pristine Mo(110), C atom (bonded to 2 H, C and Ga, and to Mo of the surface; one of 2 alike) of intact adsorbed GaEt3, adsorbed at an areal density of 0.89/nm²
functional: r²SCAN+rVV10
remark: at best metastable, as a reacted form is lower
shortest bond length C-H: 1.09 Å
longest bond length C-H: 1.14 Å
bond length C-C: 1.52 Å
bond length C-Ga: 2.03 Å
bond length C-Mo (to the surface): 2.64 Å
height above the adsorbate-free surface's top heavy atom: 2.7 Å

tetragonal (P42/nmc) HfO2 with Lu on 6.25% of the cation sites and compensating vacancies on 1.56% of the O sites, stress-free, one quasi-random Hf30Lu2O63 cell
functional: r²SCAN
remark: not checked against measurements; the tetragonal cell is distorted, and is tetragonal only on average
mean optical permittivity: 4.66

W on In's site near the interface of amorphous Al2O3 on amorphous In3GaZn2O8, 0.3 Å into the amorphous In3GaZn2O8 from interface 1
functional: HSE06
remark: one site in one model; shallow levels aren't counted
stable charge across the gap of amorphous In3GaZn2O8: 3 e

a-InGaZnO (In:Ga:Zn = 3:1:2), Zn atom (bonded to 4 O; 3.16 Å from the defect) at interstitial H (charge +1; as a hydroxyl; nearest metals Zn at 2.4 Å, In at 2.5 Å, Ga at 2.6 Å, Ga at 2.9 Å and In at 2.9 Å)
functional: HSE06 on r²SCAN geometries
remark: such values missed their lab check; a learned potential made the glass; includes a lasting rearrangement of the glass
quadrupole coupling C_Q of ⁶⁷Zn: -21.1 MHz

the gas-phase dissociative electron attachment e⁻ + SnH2(iPr) → SnH(iPr) + H⁻
functional: CCSD(T)//ωB97X-D3(BJ)
remark: not checked against measurements
thermochemical threshold energy at 0 K: 1.29 eV

one Co adatom on 0.25 ML I/Cu(100)
functional: PBEsol
remark: the same calculation in r2SCAN+rVV10 missed its lab check on metal adatoms; the added element's arrangement is assumed
adsorption energy from the free atom (negative if bound): -4.026 eV

gaseous MoCp2Br⁺, singlet, cation of: bromobis(cyclopentadienyl)molybdenum
functional: ωB97X-D3(BJ)
remark: a ground state's spin is unsure
Hirshfeld charge on the Mo atom: 0.53 e
Hirshfeld charge on each cyclopentadienyl ligand: 0.29 e
Hirshfeld charge on the Br atom: -0.10 e

AlCl3* on diamond(100)-2×1 with singly H-terminated dimer atoms, molecular adsorbate, areal density 0.99 nm⁻²
functional: r²SCAN+rVV10
remark: not checked against measurements
adsorption energy (against half a free Al2Cl6 molecule): 0.25 eV

one Li atom on free-standing single-layer trigonal-prismatic (1H) MoS2 with one top-face S vacancy, at 2% biaxial tensile strain, adsorbed state for incidence from below
functional: r²SCAN+rVV10
Bader charge of Li: 0.91 e
Hirshfeld moment of Li: 0.00 μB
net spin moment: 1 μB
shortest Li-S distance: 2.38 Å
shortest Li-Mo distance: 2.96 Å

gallium phosphide (GaP), aluminum at an interstitial site, in the energetically most favorable arrangement on its migration route
functional: PBEsol
remark: not checked against measurements
relaxation volume (charge +3, Fermi level at the valence band top): 23.0 Å³
relaxation volume (charge +3, Fermi level at the conduction band bottom): 12.9 Å³

reaction HOCO(g) + e⁻ → CO2⁻(g) + H(g), parent molecule: hydroxyformyl radical
functional: PBE0-D3(BJ)//ωB97X-D3(BJ)
remark: not checked against measurements
thermochemical threshold energy at 0 K: 0.45 eV

amorphous Ga-Zn oxide (Ga:Zn = 1:5), Zn atom (bonded to 3 O; to 4 O without the defect; 2.14 Å from the defect) at an O vacancy holding two H (charge +2; as one H on metal and a hydroxyl; the missing O was bonded to 4 Zn; nearest metals Zn at 2.1 Å, Zn at 2.2 Å, Zn at 2.3 Å, Zn at 2.8 Å and Zn at 3.7 Å)
functional: r²SCAN
remark: not checked against measurements; a learned potential made the glass; without the cell's charged background, about 0.2 eV higher per unit of positive charge; with the core hole its sign may differ
initial-state Zn 1s binding-energy shift (relative to its element's mean in the defect-free film): 1.01 eV
initial-state Zn 1s binding-energy shift (relative to the same atom without the defect): 0.99 eV